[r2SCAN] Y2O2(CN2) (yttrium dioxymonocyanamide) (P63/mmc): formation energy from the elements = -2.40 eV atom⁻¹